1. hexagonal strontium nickelate: r²SCAN+U, under hydrostatic pressure bulk modulus under hydrostatic pressure 105.6 GPa